r²SCAN run on (110)-oriented ordered inverse spinel Ga2MgO4 surface (space group #91) finished: surface energy = 1.4 J m-2
the study of doping limits (r²SCAN+rVV10, against HSE06's band edges) run on AlAgTeS (space group #9) finished: CBM energy minus n-type Fermi-level pinning energy = 1.15 eV, p-type doping limit relative to the valence band maximum = 0.14 eV
HSE06 run on Ti3CN2 (space group Immm) finished: computed band gap = 0.0 eV
r²SCAN run on AuLaO3 (space group #12) finished: D_calc = 8.33 g/cm³, decomposition energy ΔEd (compound minus competing phases) = 31 meV atom⁻¹, cohesive energy = 5.23 eV/atom
r²SCAN run on PrRbB12 (space group #225) finished: ΔHf = -0.4 eV/atom
r²SCAN+U+rVV10 run on 2H-AlAuO2 (space group #194) finished: D_calc = 9.63 g/cm³, decomposition energy ΔEd (compound minus competing phases) = 19 meV atom⁻¹
r²SCAN run on Ni2ScGe (space group #225) finished: ΔHf = -0.5 eV/atom
HSE06 run on Cs2Zn3S4 (space group Ibam) finished: computed band gap = 4.1 eV